Within hybrid DFT (HSE06), a HfAlC2(110) slab (space group P4/mmm, no. 123) (11.3 Å film) is found to have a work function of 4.4 eV.
CdZn5S5Se (space group Cm, no. 8) was studied in hybrid DFT (HSE06), where its calculated widest gap in the density of states around EF equals 2.506 eV and its calculated E_LUMO − E_HOMO equals 2.506 eV.
Within N12, CoPd2Al3 (space group P4/mmm, no. 123) (remark: doubtful: it includes the strain energy of another functional's geometry) is found to have an enthalpy of formation of -0.8 eV atom⁻¹.
Within mBEEF, a Hf2Pt2InSb(110) slab (space group I-42d, no. 122) (4.5 Å film) is found to have an E_vac − E_VBM of 4.2 eV.
Within vdW-DF-cx, the (001) surface of FePd2Ni6 (space group C2/m) (10.8 Å film) is found to have a work function of 4.7 eV.
a HfTa5W6(001) slab (space group Immm, no. 71) (6.8 Å film) was studied in hybrid DFT (HSE06), where its work function equals 5.0 eV.
Within PET-OMAD-S (machine-learned potential), the point defect Pd_Ta[0] in TaPd9Ga2 (space group P4/mmm, no. 123) (48-atom cell, from the pure elements) is found to have an E_f of 2.5 eV.
Within DFT (r2SCAN), a NiAgCu2(100) slab (space group I4/mmm, no. 139) (7.5 Å film) is found to have a mean NN distance of 2.512 Å, a z_max − z_min of the slab's atomic positions of 5.963 Å and a minimum interatomic distance of 2.452 Å.
Within AM05, the point defect Au_Fe in fcc elemental iron (1 in 27) is found to have a density of states N(E) averaged over approximately EF ± 0.4 eV of 1.210 states/eV per atom, a spin polarisation of the electronic states near the Fermi level of -59.64 %, a total spin moment ms of the cell of 68.64 μ_B and a maximum site-projected spin moment of 2.642 μ_B.
In6GaN7 (space group R-3, no. 148) was studied in GFN1-xTB (tight binding), where its B0 equals 122 GPa.
Within optB88-vdW, the point defect S_Se (site 2 of 4) in In7GaTe4Se4 (space group Pm, no. 6) (12.5% S) is found to have a calculated E_LUMO − E_HOMO of 0.146 eV.
Within hybrid DFT (HSE06), TaNiPdAu (space group F222, no. 22) is found to have a volume per atom of 15 A^3/atom.
Within DFT (r2SCAN), a slab cut parallel to the (0001) plane of Ba2NiF6 (about 9 Å thick (on the ordered crystal's own axes), with Ca for the outermost Ba) is found to have a maximum site-projected spin moment of 1.721 μ_B.
Within DFT (r2SCAN), Pd6NiAu2Sn6 (space group P3m1, no. 156) is found to have a length of lattice vector a of 4.423 Å and a c of 16.74 Å.
K2OsBr6 (space group C2/m) was studied in DFT-PBEsol, where its enthalpy of formation equals -1.0 eV atom⁻¹.
Within PET-OMat-S (machine-learned potential), the point defect Sc_Y[0] (site 1 of 2) in Y2ScAlN4 (space group I-4, no. 82) (40-atom cell, from the pure elements) is found to have an E_f of -0.2 eV.
Within MGGAC, the (311) surface of AuIn2 (space group Fm-3m) (7.9 Å film) is found to have a density of states N(E) averaged over approximately EF ± 0.2 eV of 0.442 states/eV per atom.
A neutral Y vacancy (20-fold site) in Y3Ir7B2 (space group C2/m) (36-atom cell, from the pure elements) was studied in hybrid DFT (HSE06) (remark: doubtful: it includes the strain energy of another functional's geometry), where its E_f equals 4.9 eV.
Within DFT (r2SCAN), the point defect Mn_Co (next to 9 Co and 3 Ir) in IrCo5 (space group P-62m, no. 189) (1 in 30) is found to have a ΔE_sub of 0.2 eV.
Within hybrid DFT (HSE06), the point defect Sr_Ba in Ba2LaTaO6 (space group C2/m, no. 12) (1 in 8) is found to have a calculated widest gap in the density of states around EF of 5.129 eV and a calculated E_LUMO − E_HOMO of 5.129 eV.
an YAl(110) slab (space group Pm-3m, no. 221) (10.1 Å film) was studied in vdW-DF3-opt1, where its density of states N(E) averaged over approximately EF ± 0.2 eV equals 0.629 states/eV per atom.
MgOsO4 (space group P2/c, no. 13) was studied in MACE-MPA-0 (machine-learned potential), where its enthalpy of formation equals -1.7 eV atom⁻¹.
The point defect Ir_Al in MoSi2-type Cr2Al (1 in 9) was studied in r2SCAN-L, where its ΔE_sub equals 0.4 eV.
Within BLYP, CoPdPt2Cu10 (space group Pm, no. 6) is found to have a total magnetic moment per atom of 0.1 Bohr magnetons per atom.
The (010) surface of LaBiO3 (space group P21/c) (12.7 Å film) was studied in HISS+SOC (remark: doubtful: the cells may differ in a second way, such as a distortion that only some of them made, so their differences needn't come from the stated change), where its calculated lowest direct bandgap equals 3.593 eV.
Within AM05, the point defect Zn_Bi in tetragonal scheelite bismuth orthovanadate (25% Zn) is found to have a calculated widest gap in the density of states around EF of 2.032 eV and a calculated E_LUMO − E_HOMO of 0.000 eV.
Within HSEsol, a neutral S-on-Ni antisite (site 2 of 2) in Rb2Ni3S4 (space group Fmmm) (36-atom cell) is found to have a calculated widest gap in the density of states around EF of 2.199 eV and a calculated E_LUMO − E_HOMO of 2.199 eV.
Within r2SCAN+D3(BJ), the point defect H_i[0] in Hf4Se5Te3 (space group Pm, no. 6) (24-atom cell) is found to have a max. displacement of host atoms of 0.278 Å.
a PdCoO2 delafossite(11-20) slab (8.4 Å film) was studied in DFT-PBEsol, where its total magnetic moment per atom equals 0.1 Bohr magnetons per atom.
Within DFT (r2SCAN), Fe2Co19Pd9 (space group P-62m) (middle pair) is found to have a shortest Fe–Fe distance of 4.351 Å.
TaMo2N3 (space group P-31m, no. 162) was studied in AM05, where its density of states N(E) averaged over approximately EF ± 0.4 eV equals 0.421 states/eV per atom.
Within DFT-PBEsol, a ZrAuIn(110) slab (space group F-43m, no. 216) (11.3 Å film) is found to have a work function of 4.1 eV.